First-principles data

C4H4N4O2 in #56 by r2SCAN+rVV10 shifted to the HSE06 gap => computed onset above band gap 0.19 eV, onset of direct absorption at 10 per μm 3.48 eV, direct absorption at 589 nm 0.00 per μm, efficiency of an ideal solar cell 0.5 μm thick by direct absorption 1.3 %
C10H8CdN2O2S2 in #14 by r2SCAN+rVV10 => mean Bader basin volume (N) 9.2 Å³, mean Bader basin volume (H) 5.6 Å³, mean Bader basin volume (Cd) 16.9 Å³, mean Bader basin volume (C) 10.1 Å³, mean Bader basin volume (O) 14.0 Å³, mean Bader basin volume (S) 27.3 Å³
La2Ni3GaSn4 in P-4m2 by r2SCAN => colour CIELAB (L*) 74, colour CIELAB (a*) 1, colour CIELAB (b*) 2, colour CIELAB (C*) 2
C16H24N6O8 in #2 by r2SCAN+rVV10 => electrons per atom (filled shells, N 2p) 3.5, band centre from the valence band top (filled shells, N 2p) -5.34 eV
KScBr4 in #15 by HSE06 => computed least direct gap 4.14 eV, computed band gap with spin-orbit coupling 4.10 eV
Mg8PdGa2 in #12 by r2SCAN => resistivity times mean free path along worst axis 20.0 ×10⁻¹⁶ Ω m²
C4H4O5N in #2 by r2SCAN+rVV10 => elastic constant (C45) 2.4 GPa, elastic constant (C46) -1.0 GPa, elastic constant (C56) -1.2 GPa
Sc3ZnAl3Ge2 in #189 by r2SCAN => quadrupole coupling size (Zn) 5.83 MHz, highest NQR line (Zn) 1.75 MHz, field gradient Vzz (Al) 0.46 ×10²¹ V/m², field gradient's asymmetry (Al) 0.44, quadrupole coupling size (Al) 1.64 MHz, highest NQR line (Al) 0.474 MHz
Sc8C3OSe4 in #166 by r2SCAN => reflectance (450 nm) 33 %, reflectance (550 nm) 36 %, reflectance (633 nm) 32 %, reflectance (650 nm) 31 %
Ag2Ga2Te3S in #5 by GW (G₀W₀@r2SCAN) => computed band gap 1.50 eV
TlCdHfF7 in #63 by r2SCAN with spin–orbit coupling => valence spin splitting 0.00 meV, valence spin splitting coefficient α 0.00 eV Å, conduction spin splitting 0.00 meV, conduction spin splitting coefficient α 0.00 eV Å
InCrF6 in #12 by HSE06 => sizes of the largest moments within atomic spheres (Cr) 2.42 μB
LaAu3Zn4 in #123 by r2SCAN => states at the Fermi level 0.45 per eV per atom
KCdRhF6 in #74 by r2SCAN with spin–orbit coupling => valence spin splitting 0.00 meV, valence spin splitting coefficient α 0.00 eV Å, conduction spin splitting 0.00 meV, conduction spin splitting coefficient α 0.00 eV Å
InAlCrF6 in #5 by r2SCAN+U => elastic constant (C44) 11.0 GPa, elastic constant (C55) 9.7 GPa, elastic constant (C66) 13.8 GPa, elastic constant (C15) 2.6 GPa, elastic constant (C25) -4.4 GPa, elastic constant (C35) -1.7 GPa
BaCaCuSb2 in #36 by r2SCAN+rVV10 => mean Bader charge (Ba) 1.28 e, mean Bader charge (Ca) 1.36 e, mean Bader charge (Cu) -0.14 e, mean Bader charge (Sb) -1.25 e